DFT results

| crystal | space group | system | theory | result |
|---|---|---|---|---|
| MnFeCoNi | R3m, no. 160 | biaxial ε_∥ = +4.5%, (0001) plane | DFT (PBEsol) | lattice constant a 2.547 Å; lattice constant c 23.64 Å; density 8.563 g/cm³; mean distance to the nearest neighbour 2.437 Å; shortest distance from Fe to its first shell of neighbours 2.482 Å; longest distance from Fe to its first shell of neighbours 2.547 Å |
| HfZrTiSe6 | P312, no. 149 | biaxial ε_∥ = +0.5%, (0001) plane | HSE06+D3 | lattice constant a 6.414 Å; lattice constant c 6.257 Å; density 5.896 g/cm³; mean distance to the nearest neighbour 2.592 Å; shortest distance from Zr to its first shell of neighbours 2.675 Å; longest distance from Zr to its first shell of neighbours 2.675 Å |
| PbSi5Ge6 | P3m1 | at 1.5 GPa | r2SCAN meta-GGA | lattice constant a 3.949 Å; lattice constant c 19.85 Å; density 4.853 g/cm³; mean distance to the nearest neighbour 2.414 Å; shortest distance from Ge to its first shell of neighbours 2.376 Å; longest distance from Ge to its first shell of neighbours 2.606 Å |
| Pb3SeTe2 | Cmmm, no. 65 | at 6 GPa | r2SCAN meta-GGA | lattice constant a 5.421 Å; lattice constant b 16.09 Å; lattice constant c 3.732 Å; density 9.750 g/cm³; mean distance to the nearest neighbour 3.201 Å; shortest distance from Pb to its first shell of neighbours 3.127 Å |